According to PET-MAD-S 1.6+D3(BJ) (machine-learned potential), C10H10I4N2Pt in No. 12 has an E_form of -0.16 eV atom⁻¹.
According to LDA, Bi2STe2 in No. 10 has an E_form of -0.30 eV atom⁻¹.
According to RPA@r2SCAN, Ir3Ca2Si in No. 166 has an E_form of -0.57 eV atom⁻¹.
At the PBEsol level, CuNiCr2 in No. 123 shows an E_form of 0.18 eV atom⁻¹.
At the HSE06 level, Ga2AuAgTe8 in No. 2 (remark: doubtful: it relaxed to a cell whose proportions differ from the given one's by over 8%) shows an E_form of -0.08 eV atom⁻¹.
At the PET-OMat-S (machine-learned potential) level, NiMn7 in No. 229 shows an E_form of 0.07 eV atom⁻¹.
According to MACE-MPA-0 (machine-learned potential), HfMnGa in I4mm (remark: doubtful: it relaxed to a cell whose proportions differ from the given one's by over 8%) has an E_form of -0.26 eV atom⁻¹.
At the r2SCAN level, PdFe5Mn2 in No. 44 (remark: not the ground state; doubtful: it includes the strain energy of another functional's geometry) shows an E_form of 0.48 eV atom⁻¹.
According to SevenNet-0 (machine-learned potential), Sn2CaKO6 in No. 65 has an E_form of -1.77 eV atom⁻¹.
At the HSE06 level, Ga3Co4W in No. 123 (remark: doubtful: a missing or small moment may come from starting with too little spin, or none) shows an E_form of 0.07 eV atom⁻¹.
According to LDA, W4Ta5 in No. 139 (remark: doubtful: it includes the strain energy of another functional's geometry) has an E_form of -0.07 eV atom⁻¹.
At the SCAN+rVV10 level, MgRaSbH in No. 156 shows an E_form of -0.80 eV atom⁻¹.
At the PBEsol level, Be3MgSeTe3 in No. 38 shows an E_form of -0.43 eV atom⁻¹.
At the MACE-MPA-0 (machine-learned potential) level, UGeS in No. 139 shows an E_form of -0.98 eV atom⁻¹.
At the PET-MAD-S 1.6 (machine-learned potential) level, TaAg2LiSe4 in No. 82 shows an E_form of -0.67 eV atom⁻¹.
At the BEEF-vdW level, BaScRhO6 in P312 shows an E_form of -1.81 eV atom⁻¹.
At the PET-OMat-S (machine-learned potential) level, Ta2WRu4Co in C2/m shows an E_form of -0.09 eV atom⁻¹.
At the PBEsol level, Cu3Pt2Ni in No. 47 shows an E_form of -0.08 eV atom⁻¹.
At the LDA level, AlIn3N2As2 in No. 6 (remark: doubtful: it includes the strain energy of another functional's geometry) shows an E_form of -0.23 eV atom⁻¹.
At the r2SCAN level, carbon dioxide in No. 136 (remark: doubtful: it includes the strain energy of another functional's geometry) shows an E_form of -1.39 eV atom⁻¹.
At the PBEsol level, Y3Ba7C2 in No. 65 shows an E_form of 0.56 eV atom⁻¹.
At the r2SCAN+rVV10 level, ZnCd3S2Te2 in No. 160 shows an E_form of -0.66 eV atom⁻¹.
At the r2SCAN level, MoCsSO6 in No. 149 shows an E_form of -1.58 eV atom⁻¹.
At the r2SCAN level, AlHgSbS in No. 160 shows an E_form of -0.36 eV atom⁻¹.